formula & symmetry & system & method & result \\
\hline
CaVO$_{2}$ & R-3m & - & r2SCAN & magnetic moment per atom 0.00 μ_B/atom \\
chalcopyrite ZnSiP2 & I-42d & temperature: 300, grain: 20 & r2SCAN & lattice thermal conductivity κ$_{L}$ in the c direction at 300 K from the phonon BTE with the r2SCAN functional 27.88 W/(m·K) \\
K$_{3}$NaSr$_{3}$Mn$_{12}$Ga$_{4}$As$_{14}$Te$_{2}$ & P-3m1 & - & r2SCAN & volume per atom 24.9 Å3/atom \\
Mo2SiS6 & P-3m1 & temperature: 300 & r²SCAN+rVV10 & r2SCAN-BTE orientationally averaged lattice thermal conductivity at 300 K in the isotopically pure limit 57.42 W/(m·K); four-phonon (4ph) share of scattering among the phonons responsible for heat transport at 300 K from the Peierls–Boltzmann equation in r2SCAN 2.0 %; κ-weighted median phonon MFP (r2SCAN, BTE, 300 K) 121.2 nm \\